First-principles data

| Crystal | Symmetry | Method | Remark | Result |
|---|---|---|---|---|
| orthorhombic Co5ZrP2 | Immm | r2SCAN | - | 4d-projected local density of states at the Fermi level per eV per zirconium atom 0.23; 3d-projected local density of states at the Fermi level per eV per cobalt atom 0.69; 3p-projected local density of states at the Fermi level per eV per phosphorus atom 0.077 |
| monoclinic Zn7Pt4Ca3 | C2/m | r2SCAN | - | Pt–Zn nearest-neighbor distance 2.52 angstrom; Ca–Pt nearest-neighbor distance 2.98 angstrom |
| In2Sn | I4/mmm | r2SCAN | - | volume-normalized absorption cross section of a small nanosphere in water (400–700 nm) 3.9 μm²/μm³; volume-normalized absorption cross section of a small nanosphere in water (700–1350 nm) 1.0 μm²/μm³ |
| Mg14ZrSn | P-6m2 | r2SCAN | - | mean atoms-in-molecules (AIM) charge on Mg 0.62 e; mean atoms-in-molecules (AIM) charge on Zr -5.31 e; mean atoms-in-molecules (AIM) charge on Sn -3.03 e |
| tetragonal GaInRh2Fe2Ti2 | P-4m2 | r2SCAN | - | CIELAB lightness L* 76; a* coordinate in CIELAB color space -2; CIELAB b* (+ yellow, − blue) -4; colour coordinate C* (CIELAB) 4 |
| monoclinic Y2NdRb3S6 | C2/m | r2SCAN+rVV10 shifted to the HSE06 gap | 4f levels left out | direct absorption onset at α = 1 μm⁻¹ 3.79 eV; calculated blueshift of the absorption onset from the bandgap 0.58 eV; direct absorption onset at α = 10 μm⁻¹ 3.87 eV; direct absorption coefficient at 589 nm 0.00 per μm; η_max of an ideal 0.5 μm thick solar cell (direct transitions only) 0.3 % |
| orthorhombic Pa2Na2Te5 | Cmce | r2SCAN+rVV10 | - | Na-site Vzz -0.47 ×10²¹ V/m²; (Vxx − Vyy)/Vzz at the Na site 0.82; Na NQCC (absolute value) 1.19 MHz; frequency of the uppermost Na NQR line 0.660 MHz |
| BaSi6N8 | Imm2 | r2SCAN shifted to the HSE06 gap | - | long-wavelength index of refraction 2.05; ε∞ 4.21; real refractive index (589 nm) 2.09; optical birefringence (λ → ∞) 0.035; birefringence at 589 nm 0.040; Abbe number 38 |